Computed values

Q: What does DLPNO-CCSD(T)/CBS//B3LYP-D4 plus ωB97M-V/SMD solvation give for the aqueous reaction Si(OH)2(NHSiH3)(OP(O)(OH)2) + H2O2 → SiH3(NH2) + Si(OH)2(OOH)(OP(O)(OH)2) (undissociated molecules at 1 mol/L in pure water, no explicit solvent) (remark: checked against only a few measurements)?
A: The free energy of reaction ΔGr (T = 25 °C) is -10.9 kJ mol⁻¹.